First-principles data

PbFCl-type BaFCl, neutral fluorine-site vacancy (V_F), 24-atom host supercell by PBE (remark: doubtful: a missing or small moment may come from starting with too little spin, or none) => total magnetization of the cell 0.000 μ_B, largest single-site spin moment (m_max) 0.000 μ_B